{"compound": "NaSr3RuO6", "space_group": "R-3c, No. 167", "method": "DFT-r2SCAN", "magnetization M [μB per atom]": 0.0}
{"compound": "orthorhombic La2CoO4", "method": "DFT-r2SCAN", "magnetization M [μB per atom]": 0.0}